{"compound": "Al₃InN₄", "space_group": "P4̄3m, #215", "method": "HSE", "remark": "doubtful: it includes the strain energy of another functional's geometry", "formation energy referenced to the F4̄3m phases of AlN and InN [meV atom⁻¹]": 58.74}